Computed values

chromium rhenium boride Cr3Re2B (P4_132) by DFT (PBE) → theoretical gap between filled and empty bands at the mesh's k-points, which can be wider than the band gap (0 if under 0.1 eV) 0.00 eV